compound & symmetry & case & functional & result \\
\hline
Ga$_{8}$P$_{7}$As & R3, #146 & germanium on the phosphorus site (site 3 of 3), substituted fraction x = 1/14 & DFT (PBEsol) & computed occupied-unoccupied gap 0.000 eV \\
Li$_{2}$BF$_{5}$ & Fddd, #70 & silicon on the boron site, substituted fraction x = 1/4 & DD-r²SCANH & computed occupied-unoccupied gap 6.996 eV; cell spin magnetic moment 1 Bohr magnetons; max. atomic spin moment m$_{s}$ 0.313 Bohr magnetons \\
SrO$_{6}$Br$_{2}$ & Cc, #9 & nitrogen on the oxygen site (site 6 of 6), substituted fraction x = 1/24 & DD-RSH-CAM & computed occupied-unoccupied gap 5.251 eV; cell spin magnetic moment 1 Bohr magnetons; max. atomic spin moment m$_{s}$ 0.642 Bohr magnetons \\
Sc$_{3}$AlN$_{4}$ & P2/m, #10 & neutral nitrogen vacancy (site 4 of 6), 32-atom simulation cell & hybrid DFT (HSE06) & computed occupied-unoccupied gap 0.000 eV \\
Ga3AlP4 & I212121 & neutral P vacancy (next to 4 Ga), 32-atom cell & hybrid DFT (HSE06) & computed occupied-unoccupied gap 0.000 eV; max. atomic spin moment m$_{s}$ 0.095 Bohr magnetons \\
stannite Cu$_{2}$CdSnS$_{4}$ & - & beryllium on the cadmium site, substituted fraction x = 1/4 & hybrid DFT (HSE06) & computed occupied-unoccupied gap 1.072 eV \\
GeNO$_{2}$ & Pm, #6 & neutral germanium vacancy (site 1 of 2), 32-atom simulation cell & GW (G₀W₀@r²SCAN) & computed occupied-unoccupied gap 3.202 eV \\
Föppl-structure LiO & - & arsenic on the oxygen site, with 25% arsenic & hybrid DFT (HSE06) & computed occupied-unoccupied gap 0.000 eV; cell spin magnetic moment 0.920 Bohr magnetons; max. atomic spin moment m$_{s}$ 0.448 Bohr magnetons \\